Formula & Symmetry & System & Method & Remark & Isotropic ²⁹Si hyperfine coupling a [MHz] & Axial ²⁹Si hyperfine coupling b (A∥ = a + 2b) [MHz] \\
\hline
4H-SiC & P63mc & Mg on Si's site next to Ti on Si's site, 4H polytype, charge 0, spin 1, on the quasi-cubic site of Si and the quasi-cubic site of Si, about C1 symmetry, nucleus: Si with 4 C at 1.86 to 1.88 Å, 1.86 Å from the atom with the most spin & PBEsol on HSE06 geometries & the ground state is unsure; the isotropic part lacks core polarization & 8.26 & -0.33 \\
Si & - & pair made of Au at a substitutional site and the Mn interstitial (Au$_{Si}$–Mn$_{i}$), charge 0, spin 2, about Cs symmetry, nucleus: Si with 3 Si at 2.33 to 2.38 Å, 1 Au at 2.44 Å and 1 Mn at 2.77 Å, 2.77 Å from the atom with the most spin & r2SCAN on HSE06 geometries & sensitive to the k-mesh; the isotropic part lacks core polarization & -11.9 & -2.51 \\